First-principles data

| formula | space group | case | functional | result |
|---|---|---|---|---|
| YAuSi | Pnma, #62 | neutral H interstitial defect, 24-atom cell | BEEF-vdW | mean density of states in a window of roughly ±0.4 eV centred on EF 0.395 states/eV per atom |
| Sn12Ge29As | Cm, #8 | - | MS2 | mean density of states in a window of roughly ±0.4 eV centred on EF 0.130 states/eV per atom |
| Y5Hf3As8 | R-3m, #166 | Ge replacing As (next to 3 Hf and 3 Y), 1 in 16 | DFT-LDA | mean density of states in a window of roughly ±0.4 eV centred on EF 0.296 states/eV per atom |
| CoIn6 | P4/mmm | Zn substituting for In (site 1 of 3), 1 in 24 | hybrid DFT (HSE06) | mean density of states in a window of roughly ±0.4 eV centred on EF 0.474 states/eV per atom |
| ScIrRh6 | Fm-3m | - | HSE12 | mean density of states in a window of roughly ±0.4 eV centred on EF 0.534 states/eV per atom |
| FeRh2Al3 | P4/mmm, #123 | - | DFT (PBEsol) | mean density of states in a window of roughly ±0.4 eV centred on EF 0.555 states/eV per atom |
| VRh6Al | P4/mmm, #123 | neutral Al-on-vanadium antisite defect, 32-atom cell | DFT (PBEsol) | mean density of states in a window of roughly ±0.4 eV centred on EF 0.863 states/eV per atom |
| TaNb3Al12 | P2/m, #10 | Ge replacing Al (site 1 of 6), 1 in 24 | optB86b-vdW | mean density of states in a window of roughly ±0.4 eV centred on EF 0.215 states/eV per atom |
| La5Ag3 | P4/mmm, #123 | Y replacing La (next to 8 Ag and 6 La), 1 in 20 | r²SCAN+SOC | mean density of states in a window of roughly ±0.4 eV centred on EF 1.137 states/eV per atom |
| Mg3AgZn8 | P3m1 | - | hybrid DFT (HSE06) | mean density of states in a window of roughly ±0.4 eV centred on EF 0.196 states/eV per atom |
| Nb2MoNi | P4/mmm | - | hybrid DFT (HSE06) | mean density of states in a window of roughly ±0.4 eV centred on EF 0.675 states/eV per atom |
| Ag3Sn | I4/mmm, #139 | - | DFT (r2SCAN) | mean density of states in a window of roughly ±0.4 eV centred on EF 0.272 states/eV per atom |
| Ti3Ga2N | P4132 | neutral Ga vacancy, 24-atom cell | MN15-L | mean density of states in a window of roughly ±0.4 eV centred on EF 0.777 states/eV per atom |
| PdSnF6 | R-3, #148 | Pb replacing Sn, 1 in 4 | DFT (r2SCAN) | mean density of states in a window of roughly ±0.4 eV centred on EF 0.384 states/eV per atom |
| Y2Pt5Si2 | P4/mmm | Ca substituting for Y (12-fold site), 1 in 8 | hybrid DFT (HSE06) | mean density of states in a window of roughly ±0.4 eV centred on EF 0.314 states/eV per atom |
| L21 TmPd2In | - | Cd replacing In, 25% Cd | DFT (PBEsol) | mean density of states in a window of roughly ±0.4 eV centred on EF 2.084 states/eV per atom; spin polarization near the Fermi level -75.24 %; net spin magnetic moment per cell 5.994 μ_B; largest atomic spin magnetic moment 1.469 μ_B |